DFT results

We ran PET-OMat-S (machine-learned potential) on monoclinic Pd6AuSb2(010) in C2/m (4.1 Å thick film) and found that its surface energy is 1.0 J/m^2.